compound	case	method	remark	a_iso (17O, atom with the most spin, q = 0) [MHz]
near-interfacial H_i defect in an a-La2O3/a-HfO2 stack	site in a-HfO2 at 3.8 Å from interface no. 1, bound to 1 O in the +1 state and to 2 Hf plus 2 La in the -1 state	HSE06	one site in one model; this method missed its lab check	-145.1